| crystal | space group | functional | remark | net magnetic moment [μB per atom] |
|---|---|---|---|---|
| O6 Si1 Ta3 | R-3m, No. 166 | r²SCAN | - | 0.00 |
| NaLuMg6S8 | P-3m1 | HSE06 | - | 0.00 |
| PbTa2O6 | Pm | r²SCAN | - | 0.00 |
| Au1 Tl1 Zr1 | F-43m, No. 216 | r²SCAN | - | 0.00 |
| F4 Sr1 Tl2 | I4/mmm, No. 139 | rev-vdW-DF2 | - | 0.00 |
| O4 V1 W1 | Pnc2, No. 30 | r2SCAN+U | - | 0.50 |
| K1 Li1 Sn2 Te3 | P6₃/mmc, No. 194 | r2SCANh | - | 0.00 |
| zincblende MgS | - | HSE06 | - | 0.00 |
| Ba1 Ge3 Ru1 | I4mm, No. 107 | r²SCAN | - | 0.00 |
| Bi1 Hf2 O7 Pr1 | Cc, No. 9 | r²SCAN | 4f moments left out | 0.00 |
| RuAsSe | Pc | vdW-DF-cx | - | 0.00 |
| zircon-type ScPO₄ | I4₁/amd, No. 141 | r²SCAN | - | 0.00 |
| NaMoO3 | P-1 | r²SCAN | the magnetic order is undecided | 0.20 |
| Cd1 Mn3 S3 Se1 | P3m1, No. 156 | r²SCAN | - | 0.00 |
| Cd2 Hg1 Se4 Zn1 | P-42m, No. 111 | r2SCAN+rVV10 | - | 0.00 |
| P2 Rh1 | Pbca, No. 61 | r²SCAN | - | 0.00 |